Simulation summary

We ran PBEsol on Nb$_{5}$Cr (space group Cmmm, orthorhombic) (under biaxial strain of -3.6% in the (010) plane, other dimensions fixed) (remark: without LO-TO splitting) and found that its highest Γ-point phonon frequency is 278 cm^-1.